| crystal | symmetry | system | theory | remark | result |
|---|---|---|---|---|---|
| BeBCN3 | P63/m | - | DFT-HSE06 | - | calculated band gap 3.22 eV |
| Nd2MoTe4O14 | P-1 | Sb on Te's site | r²SCAN, against HSE06's band edges | 4f levels left out | defect's donor level, below the conduction-band bottom 2.92 eV; defect's deepest level, from the nearer band edge 1.50 eV; dopant acceptor level above the valence-band top 1.50 eV |
| hexagonal RbNa2Sc2InO6 | P6_3/mmc | - | DFT-HSE06 | - | calculated least direct gap 4.25 eV; calculated band gap with spin-orbit coupling 4.23 eV; density 4.64 g/cm³; energy above competing phases 17 meV/atom |
| monoclinic NaSr5GeSe5 | Cm | - | DFT-r2SCAN | - | volume 30.2 Å³/atom |
| NaCaGd3Bi2Te2O13 | C2/m | - | DFT-HSE06 | - | calculated least direct gap 1.90 eV |
| rhombohedral LiBiAl6V8O32 | R3 | - | DFT-HSE06 | - | calculated band gap with spin-orbit coupling 3.01 eV |
| rhombohedral ScSbSe3 | R3m | (01-18) facet | r²SCAN+rVV10 | - | surface energy 0.49 J/m2 |
| rhombohedral Ca6N2Te3 | R-3c | - | r²SCAN+rVV10 | - | formation energy -1.58 eV/atom |